DFT results

| formula | method | remark | log10 k_des (s⁻¹) at 200 °C | log10 k_des (s⁻¹) at 300 °C | log10 k_des (s⁻¹) at 400 °C |
|---|---|---|---|---|---|
| CO adsorbed on Mo(110) | detailed balance with unit sticking on RPBE//rev-vdW-DF2 | the same calculation in rev-vdW-DF2 missed its lab check on binding energies | 0.9 | 3.5 | 5.3 |